DFT results

* K₂ICl (space group No. 123): PBE0 (remark: doubtful: it includes the strain energy of another functional's geometry) ΔE_mix vs. Fm3̄m KCl and Fm3̄m KI 50.73 meV atom⁻¹